DFT results

When a Si vacancy with added 2 H near the interface of SiO₂ on Si(001) (model 2) (distance from interface 1 into the Si: 2.7 Å) is calculated with r2SCAN meta-GGA (remark: one site in one model; includes a wider rearrangement of the stack; not checked against measurements), the E_b relative to 2 free H atoms (positive if bound), at fixed charge q = 0 is 6.14 eV, the energy to remove 2 H atoms to the free-atom limit, Fermi level at the top of the Si valence band is 6.14 eV, the E_b relative to 2 isolated H atoms (E_b > 0 if bound), E_F at midgap of Si is 6.12 eV and the energy to remove 2 H atoms to the free-atom limit, Fermi level at the bottom of the Si conduction band is 5.74 eV.
We ran HISS on an O vacancy with added 2 H near the interface of SiO2 on the polar faces of 4H-SiC (2.6 Å inside the amorphous SiO₂ layer from interface 1, which it forms with the Si face ((0001)) of 4H-SiC) (remark: one site in one model; includes a wider rearrangement of the stack; its rebonding leaves an atom further out short of a bond; not checked against measurements) and found that its E_b relative to 2 free H atoms (positive if bound), at fixed charge q = +2 is 5.69 eV and its binding energy (positive if bound) relative to 2 free H atoms (Fermi level at the VBM of 4H-SiC) is 5.69 eV.